DFT results

Task: estimate the PBEsol result for YGaN2 (P3m1) (remark: without LO-TO splitting).
Answer: ω_max(Γ) 698 1/cm

Task: estimate the PBE result for ZnSnPAs (I2₁2₁2₁) (+2% biaxial strain in the (001) plane).
Answer: volume 25.2 A^3/atom

Task: estimate the PBE result for WRuO₄ (Cmmm).
Answer: cell length a 6.817 angstrom, b-axis lattice constant 6.909 angstrom, lattice parameter c 2.830 angstrom, volumetric mass density 8.693 g/cm³, mean nearest-neighbour distance 1.977 angstrom and shortest Ru nearest-neighbour distance 2.027 angstrom

Task: estimate the PBEsol result for a nanosheet of WSSe (remark: doubtful).
Answer: electron affinity (EA) 4.00 eV